According to a mean-field microkinetic model on optB88-vdW//rev-vdW-DF2 (worse than guessing on published processes), molybdenum thermal ALD on the Mo(110) surface by alternating MoBr₄ and CH₃OH pulses (doses: 10 Pa for 2 s then 100 Pa for 10 s, with 5 s purges) (remark: this model missed its lab check; no growth of Mo, with solid MoBr2 favoured; that may be false, as this functional puts deposition too far uphill) has a net growth per cycle (GPC) of Mo at 100 °C of 0.00 atoms/nm².